DFT results

Crystal  Case  Functional  Remark  Result
elementary step HCOOH* → COOH* + H* on CO-covered Mo(110) with 10.7 preadsorbed CO per nm²  lateral cell area: 1.12 nm²  harmonic transition-state theory on optB88-vdW//rev-vdW-DF2  the same calculation in rev-vdW-DF2 missed its lab check on clean surfaces' barriers; the barrier may be too high, as the path starts above the reactants' lowest state; any barrier to entering the layer is left out  log₁₀ of the reaction probability per gas-surface collision at 300 °C, without blocking by the layer -7.1
(CH3)2NNH2* → CH3N(CH2)NH2* + H* on Ir(111) already carrying 7.8 × 10¹⁴ Cl adatoms/cm²  lateral cell area: 1.03 nm²  harmonic transition-state theory on RPBE//rev-vdW-DF2  the search may have missed a lower arrangement of the layer; any barrier to entering the layer is left out; may be too fast, as any rise to the separated fragments isn't counted  log₁₀ of the reaction probability per gas-surface collision at 300 °C, without blocking by the layer -20.0
the reaction Si3H8* → SiH3SiHSiH3* + H* on Co/Si-terminated CoSi(100) precovered with 3.4 CO per nm²  1.17 nm² cell  harmonic transition-state theory on r2SCAN+rVV10//rev-vdW-DF2  the same calculation in rev-vdW-DF2 missed its lab check on clean surfaces' barriers; the barrier may be too low, as DFT didn't follow the whole path; the slab's lower magnetic state isn't used  log₁₀ of the reaction probability per gas-surface collision at 300 °C, without blocking by the layer 0.0
MoBr4* → MoBr3* + Br* on the Si-terminated tetragonal MoSi2(112) surface with 4.0 N(CH3)2/nm² preadsorbed  lateral cell area: 1.24 nm²  harmonic transition-state theory on optB88-vdW//rev-vdW-DF2  the same calculation in rev-vdW-DF2 missed its lab check on clean surfaces' barriers; the surface itself rearranges; the layer rearranges into a higher form than its reference, and a lower one may exist; the path may rise further; only an estimate, as no saddle converged; may be too fast, as any rise to the separated fragments isn't counted  log₁₀ of the reaction probability per gas-surface collision at 300 °C, without blocking by the layer -11.9
CH3CH(CH3)OH* → CH3CH(CH2)OH* + H* step on the (0001) facet of Ru precovered with 0.6 p-cymene per nm²  1.59 nm² cell, cymene: p-cymene  harmonic transition-state theory on r2SCAN+rVV10//rev-vdW-DF2  the same calculation in rev-vdW-DF2 missed its lab check on clean surfaces' barriers; any barrier to entering the layer is left out; may be too fast, as any rise to the separated fragments isn't counted  log₁₀ of the reaction probability per gas-surface collision at 300 °C, without blocking by the layer -0.6
reaction Rh(EtCp)(cod)* → Rh(cyclo[CCH2CH2CHCHCH2CH2CH])(EtCp)* + H* on Rh(211) precovered with 11.2 H per nm²  1.78 nm² cell, cod: 1,5-cyclooctadiene  harmonic transition-state theory on rev-vdW-DF2  this method missed its lab check on clean surfaces' barriers; the barrier may be too high, as the path starts above the reactants' lowest state; may be too fast, as any rise to the separated fragments isn't counted  log₁₀ of the reaction probability per gas-surface collision at 300 °C, without blocking by the layer 0.0
reaction Ni(tmeda)Cl2* → Ni(CH3N(CH2)CH2CH2N(CH3)CH3)Cl2* + H* on Al/Ni-terminated NiAl(110) precovered with 11.0 H per nm²  1.64 nm² cell, tmeda: tetramethylethylenediamine  harmonic transition-state theory on RPBE//rev-vdW-DF2  any barrier to entering the layer is left out; may be too fast, as any rise to the separated fragments isn't counted; may be bound too weakly, as this method favours another spin  log₁₀ of the reaction probability per gas-surface collision at 300 °C, without blocking by the layer -20.8
the reaction Ru(dmbd)(CO)3* → Ru(CO)3* + dmbd* on Al-terminated RuAl(100) precovered with 22.3 Ru per nm²  1.61 nm² cell, dmbd: 2,3-dimethylbutadiene  harmonic transition-state theory on rev-vdW-DF2  this method missed its lab check on clean surfaces' barriers; the surface itself rearranges; the layer rearranges into a higher form than its reference, and a lower one may exist; the search may have missed a lower arrangement of the layer; no saddle was found on the path; may be too fast, as any rise to the separated fragments isn't counted  log10 of the reaction probability per gas-surface collision at 300 °C 0.0
the reaction Co(acac)3* → Co(CH3C(O)CHC(CH2)O)(acac)2* + H* on Si-terminated CoSi2(111) precovered with 6.1 Co per nm²  1.49 nm² cell, acac: acetylacetonate  harmonic transition-state theory on RPBE//rev-vdW-DF2  the barrier may be too high, as the path starts above the reactants' lowest state; may be too fast, as any rise to the separated fragments isn't counted  log10 of the reaction probability per gas-surface collision at 300 °C -21.5
SiH3N(CH3)2* → N(CH3)2* + SiH3* on the (111) face of NiSi, Ni/Si-terminated, with 1.3 iPr-amd nm⁻² preadsorbed  1.54 nm² cell, iPr-amd: N,N'-diisopropylacetamidinate  harmonic transition-state theory on rev-vdW-DF2  this method missed its lab check on clean surfaces' barriers; only an estimate, as no saddle converged; may be too fast, as any rise to the separated fragments isn't counted  log₁₀ of the reaction probability per gas-surface collision at 300 °C, without blocking by the layer -2.5
Si2H6* → SiH3SiH2* + H* on the Si-terminated tetragonal WSi2(112) surface with 4.8 CH3/nm² preadsorbed  lateral cell area: 1.24 nm²  harmonic transition-state theory on RPBE//rev-vdW-DF2  -  log₁₀ of the reaction probability per gas-surface collision at 300 °C, without blocking by the layer -18.6
the reaction Si2Cl6* → SiCl2SiCl3* + Cl* on Si-terminated Mo3Si(110) precovered with 14.8 F per nm²  1.35 nm² cell  harmonic transition-state theory on rev-vdW-DF2  this method missed its lab check on clean surfaces' barriers; the layer has a lower arrangement that the search missed; the surface itself rearranges; counts from the reactant's rearranged layer; the top may be too high, as its layer is in a higher form than the reactant's; may include a further rebuilding of the surface; a lower path may have been missed; may be too fast, as any rise to the separated fragments isn't counted  log₁₀ of the reaction probability per gas-surface collision at 300 °C, without blocking by the layer -23.4
decomposition of H2O* to OH* + H* on Ru/Si-terminated RuSi(110) in the CsCl structure type, preloaded with 13.4 O/nm²  lateral cell area: 0.97 nm²  harmonic transition-state theory on optB88-vdW//rev-vdW-DF2  the same calculation in rev-vdW-DF2 missed its lab check on clean surfaces' barriers; the layer has a lower arrangement that the search missed; the surface itself rearranges; the layer rearranges into a higher form than its reference, and a lower one may exist; may include a further rebuilding of the surface; any barrier to entering the layer is left out  log₁₀ of the reaction probability per gas-surface collision at 300 °C, without blocking by the layer -3.4
reaction RhCl(CO)2* → RhCl(CO)* + CO* on Si-terminated MnP-type RhSi(011) (axes b < a < c) precovered with 7.6 CH3 per nm²  lateral cell area: 1.58 nm²  harmonic transition-state theory on optB88-vdW//rev-vdW-DF2  the same calculation in rev-vdW-DF2 missed its lab check on clean surfaces' barriers; the layer rearranges into a higher form than its reference, and a lower one may exist; the search may have missed a lower arrangement of the layer; the barrier may be far too high, as the top wasn't joined to the reactant; no saddle, as the path falls straight to the products; may be too fast, as any rise to the separated fragments isn't counted  log₁₀ of the reaction probability per gas-surface collision at 300 °C, without blocking by the layer 0.0
reaction Ti(N(CH3)2)3(Cp)* → Ti(cyclo[CCHCHCHCH])(N(CH3)2)3* + H* on Si-terminated C54-TiSi2(111) precovered with 8.8 Cl per nm²  lateral cell area: 1.82 nm²  harmonic transition-state theory on optB88-vdW//rev-vdW-DF2  the same calculation in rev-vdW-DF2 missed its lab check on clean surfaces' barriers; the surface itself rearranges; counts from the reactant's rearranged layer; the top may be too high, as its layer is in a higher form than the reactant's; may include a further rebuilding of the surface; may be too fast, as any rise to the separated fragments isn't counted  log₁₀ of the reaction probability per gas-surface collision at 300 °C, without blocking by the layer -20.3
the reaction CO* → C* + O* on Al/Co-terminated CoAl(110) precovered with 6.6 CO per nm²  0.91 nm² cell  harmonic transition-state theory on rev-vdW-DF2  this method missed its lab check on clean surfaces' barriers; the layer rearranges into a higher form than its reference, and a lower one may exist; any barrier to entering the layer is left out  log₁₀ of the reaction probability per gas-surface collision at 300 °C, without blocking by the layer -4.6
reaction Cu(iPr-amd)* → Cu* + iPr-amd* on Al-terminated θ-CuAl2(001) precovered with 2.7 CH3CH(CH2)CH3 per nm²  1.83 nm² cell, iPr-amd: N,N'-diisopropylacetamidinate  harmonic transition-state theory on optB88-vdW//rev-vdW-DF2  the same calculation in rev-vdW-DF2 missed its lab check on clean surfaces' barriers; the surface itself rearranges; counts from the reactant's rearranged layer; the search may have missed a lower arrangement of the layer; may be too fast, as any rise to the separated fragments isn't counted  log₁₀ of the reaction probability per gas-surface collision at 300 °C, without blocking by the layer 0.0